First-principles data

## InGa2P2Sb (Cm)
r2SCAN+rVV10+SOC results
density of states within about 0.4 eV of the Fermi level: 0.046 states/eV per atom

## Sc2BiSbSe2 (P4mm)
r²SCAN results
density of states within about 0.4 eV of the Fermi level: 0.461 states/eV per atom
highest zone-centre vibration of the computed cell: 234.4 cm⁻¹
energy of mixing from ScSbSe and ScBiSe in the P4/nmm structure: 2.630 meV/atom

## Sc-Ru-Au compound Sc3Ru2Au (P4/mmm)
PBEsol results
density of states within about 0.4 eV of the Fermi level: 0.428 states/eV per atom

## La3YLu2Se3S3 (Cm)
HSE06 results
density of states within about 0.4 eV of the Fermi level: 0.342 states/eV per atom

## W2GeSi3 (P4/nmm)
r2SCAN+D3(BJ)-ATM+SOC results
density of states within about 0.4 eV of the Fermi level: 0.127 states/eV per atom

## Ag-Cu-Al compound Ag2CuAl (P4/mmm)
OFR2 results
density of states within about 0.4 eV of the Fermi level: 0.294 states/eV per atom

## Al-Nb-Mo compound AlNb2Mo3 (P2/m)
HSEsol results
density of states within about 0.4 eV of the Fermi level: 0.610 states/eV per atom

## Cu2SnSeTe2 (Cmc2_1), with the lattice vectors of Cu2GeSeTe2
PBEsol results
density of states within about 0.4 eV of the Fermi level: 0.275 states/eV per atom

## W2TiMoSe8 (tungsten titanium molybdenum selenide) (Pmm2), +0.75% [010]/[100] shear strain
r²SCAN results
density of states within about 0.4 eV of the Fermi level: 0.293 states/eV per atom

## FeBiO4 (iron bismuth oxide) (Cmmm)
LDA+U results
density of states within about 0.4 eV of the Fermi level: 0.144 states/eV per atom
spin polarisation near the Fermi level: 48.48 %
largest spin moment on one atom: 4.264 μB

## NbMo3S8 (niobium molybdenum sulfide) (R3m)
HSE06+D3(BJ) results
density of states within about 0.4 eV of the Fermi level: 0.235 states/eV per atom

## Ni4Mg2In5Sn (P-42m)
HISS results
density of states within about 0.4 eV of the Fermi level: 0.356 states/eV per atom
energy of mixing from Ni4Mg3In5 and Ni4In5Sn3 in the P-43m structure: -3.578 meV/atom

## Ta-Nb-Ru compound Ta3NbRu2 (Amm2)
HSE06 results
density of states within about 0.4 eV of the Fermi level: 0.595 states/eV per atom
highest zone-centre vibration of the computed cell: 250.1 cm⁻¹
energy of mixing from Ta2Ru and Nb2Ru in the I4/mmm structure: -2.998 meV/atom

## Fe-Ru-Co-Ga compound FeRu2Co3Ga6 (C2/m)
r²SCAN results
remark: doubtful: two programs disagree under PBEsol
density of states within about 0.4 eV of the Fermi level: 0.647 states/eV per atom

## Ge4S3SeTe4 (P3m1)
rVV10 results
density of states within about 0.4 eV of the Fermi level: 0.636 states/eV per atom

## In6As2PSb3 (C2/m)
HSE06 results
density of states within about 0.4 eV of the Fermi level: 0.397 states/eV per atom
energy of mixing from In2AsSb and In2PSb in the R-3m structure: 0.742 meV/atom

## elemental lithium (Im-3m)
HSE06 results
density of states within about 0.4 eV of the Fermi level: 0.410 states/eV per atom

## antiperovskite Co3MgC (Pm-3m)
PBEsol results
density of states within about 0.4 eV of the Fermi level: 0.919 states/eV per atom
spin polarisation near the Fermi level: -27.52 %
largest spin moment on one atom: 0.375 μB

## La-Au-Zn compound LaAu2Zn2 (Fmmm)
LDA results
density of states within about 0.4 eV of the Fermi level: 0.582 states/eV per atom

## Ti-Nb-W-Al compound TiNb3W2Al2 (I4mm)
LDA (VWN) results
density of states within about 0.4 eV of the Fermi level: 0.664 states/eV per atom

## Mn3PtC (P-4m2), on the lattice of Mn3PtN
HSE06 results
remark: doubtful
density of states within about 0.4 eV of the Fermi level: 0.293 states/eV per atom
largest spin moment on one atom: 3.750 μB

## Ru2CuPtO8 (ruthenium copper platinum oxide) (Immm)
PBEsol results
density of states within about 0.4 eV of the Fermi level: 0.638 states/eV per atom

## Zr2Zn2AlIn3 (Fmmm)
HSE06 results
density of states within about 0.4 eV of the Fermi level: 0.220 states/eV per atom
shear modulus (Hill average): 63.65 GPa
Young's modulus (Hill average): 156.8 GPa
highest zone-centre vibration of the computed cell: 278.4 cm⁻¹
energy of mixing from ZrZnAl2 and ZrZnIn2 in the P4/mmm structure: 22.70 meV/atom
Poisson's ratio (Hill average): 0.232

## Sr2PdPtSb2 (strontium palladium platinum antimonide) (Pc), with the lattice vectors of Sr2PdPtAs2
PBEsol results
density of states within about 0.4 eV of the Fermi level: 0.395 states/eV per atom

## Mg2LaYSc2Pt4 (C222)
HSE12s results
density of states within about 0.4 eV of the Fermi level: 0.569 states/eV per atom
energy of mixing from MgLaScPt2 and MgYScPt2 in the I-4m2 structure: 0.304 meV/atom

## NbWSi (Pnma)
HISS results
density of states within about 0.4 eV of the Fermi level: 0.445 states/eV per atom

## ZrSn3Te5Se3 (P1)
HSE06 results
density of states within about 0.4 eV of the Fermi level: 0.377 states/eV per atom

## Nb-W-Ru-Ni compound NbWRuNi (P-1)
LDA results
density of states within about 0.4 eV of the Fermi level: 0.768 states/eV per atom

## Hf-Mo-Pd compound Hf2MoPd (Cmmm)
r2SCAN+SOC results
density of states within about 0.4 eV of the Fermi level: 0.649 states/eV per atom

## CaPtGeSi2 (Fmm2)
HISS results
density of states within about 0.4 eV of the Fermi level: 0.221 states/eV per atom

## fluorite-type AuIn2
LDA results
density of states within about 0.4 eV of the Fermi level: 0.337 states/eV per atom

## moly disulfide (R-3m)
vdW-DF-cx results
density of states within about 0.4 eV of the Fermi level: 0.485 states/eV per atom